Calculations on the (110) monoclinic Sc₄ZrV₂₃Ge₂₄ surface (No. 5) with r²SCAN yield a surface formation energy of 1.77 J/m2.
With r2SCAN+U, with Gd³⁺ and U = 5 eV, we obtain for monoclinic Gd₂Si₂O₇ (No. 14) (U: 5, valence: 3) a r2SCAN+U energy of the highest occupied 4f state of -5.0 eV and a lowest-lying empty 4f level position calculated with r2SCAN + Hubbard U of 6.8 eV.
Calculations on Sr3Ge2O7 (P21/c) with r2SCAN+rVV10 yield a mean atomic volume of 16.1 Å³ per atom.
Calculations on the (131) surface of Hf6C5 (C2/m) with r²SCAN (remark: on (131), O next to Hf, H to C) yield an energy of dissociatively adsorbed H₂O with adjacent fragments, using the r²SCAN functional of -1.78 eV.